ωB97X-D3(BJ) predicts that the reactant complex of the gas-phase reaction Al(CH3CH(CH3)O)(CH3)2 + Si(OH)(CH3)(OSiH3)2 → Al(OSi(CH3)(OSiH3)2)(CH3CH(CH3)O)(CH3) + CH4 (singlet; second reactant: a molecular model of a silanol beside a methyl; surface modeled: a low-k organosilicate) has an Al–C separation for the bond that undergoes scission in the reaction of 1.97 Å, an Al-C Mayer bond order (bond broken by the reaction) of 1.12, a H–O separation for the bond that undergoes scission in the reaction of 0.96 Å, a H-O Mayer bond order (bond broken by the reaction) of 0.89, a r_Al–O (bond formed during the reaction) of 1.96 Å and a bond order (Mayer) of the Al–O bond formed on going from reactants to products of 0.51.
PBE0-D3(BJ) predicts that gaseous CH3C(CH3)NCCH has a permanent electric dipole moment of 2.85 D, a highest occupied molecular orbital energy of -6.79 eV, a calculated HOMO-LUMO gap (E_LUMO − E_HOMO) of 5.69 eV, a zero-point energy of 276.2 kJ/mol and an absolute entropy at 298 K and standard pressure of 343 J/(mol K).